{"compound": "c-In₂O₃", "system": "zirconium–fluorine complex (Zr_In–Fᵢ), charge +1, spin 1/2, on the In site with 6 O at a mean 2.19 Å, about C1 symmetry, nucleus: In with 6 O at 2.11 to 2.33 Å, 2.33 Å from the atom with the most spin", "method": "PBEsol on HSE06 geometries", "remark": "a lower, rearranged state exists; the isotropic part lacks core polarization", "A_iso(¹¹⁵In) [MHz]": -50.9, "anisotropic ¹¹⁵In hyperfine interaction constant b (A∥ = a + 2b) [MHz]": -1.16}
{"compound": "InGaZnO₄", "space_group": "P2/m", "system": "tin–zinc complex (Sn_Ga–Zn_Ga), Ga and Zn ordered in rows, charge +1, spin 1/2, about C1 symmetry, nucleus: In with 6 O at 2.15 to 2.23 Å, 4.64 Å from the atom with the most spin", "method": "HSE", "remark": "the isotropic part lacks core polarization", "A_iso(¹¹⁵In) [MHz]": -17.7, "anisotropic ¹¹⁵In hyperfine interaction constant b (A∥ = a + 2b) [MHz]": 0.44}